| crystal | case | functional | remark | ¹⁷O quadrupole coupling constant (C_Q) [MHz] |
|---|---|---|---|---|
| amorphous InGaZnO4 (cooled at 3 K/ps) | O atom (bonded to 2 In and 2 Zn; 3.13 Å from the defect) at an O vacancy holding one H (charge -1; as H on metal; the missing O was bonded to 2 In, 1 Ga and 1 Zn; nearest metals Zn at 1.7 Å, Ga at 1.7 Å, In at 2.0 Å, In at 2.3 Å and Zn at 3.2 Å) | HSE06 on r²SCAN geometries | such values missed their lab check; a learned potential made the glass; it may ionize in a larger cell; metals trap two of the electrons, and in HSE06 such forms are almost never as stable as charge +1 | -2.77 |